Simulation summary

tetragonal copper aluminum tin selenide (CuAlSnSe₄) [No. 82] was studied in r2SCAN+rVV10 and r2SCAN, where its largest longitudinal e equals 0.19 C/m², its largest longitudinal d equals 3.0 pC/N, its largest shear d equals 5.3 pC/N, its size of hydrostatic d equals 0.0 pC/N, its largest longitudinal g equals 32.2 mV m/N and its largest thickness coupling k2 equals 0.5 %. Holes in Fe2P-type Pt₂Ge was studied in HSE06 + SOC, where its Seebeck coefficient at 900 K (doping 1e+18 per cm³) equals 8 μV/K, its Seebeck coefficient at 900 K (doping 1e+19 per cm³) equals 8 μV/K, its Seebeck coefficient at 900 K (doping 1e+20 per cm³) equals 8 μV/K and its Seebeck coefficient at 900 K (doping 1e+21 per cm³) equals 7 μV/K. Within r2SCAN meta-GGA, orthorhombic LiSiB₆ [No. 64] is found to have a static dielectric constant of 11.0. Within r2SCAN meta-GGA, Cs3NaCr2O8 [P-3m1] is found to have a rms displacement along one axis at 0 K (Cs) of 0.049 Å, a rms displacement along one axis at 0 K (Na) of 0.075 Å, a rms displacement along one axis at 0 K (Cr) of 0.046 Å and a rms displacement along one axis at 0 K (O) of 0.077 Å.